interstitial hydrogen in low-density amorphous InGaZnO4 (5.53 g/cm³), N = 168 atoms, sample 5 by HISS (remark: a learned potential made the glass; not checked against measurements) -> transition level below conduction band (+1/-1, between each charge's most stable site, counting only the hydride at -1) -0.37 eV, transition level below conduction band (+1/-1, between each charge's most stable site) -0.16 eV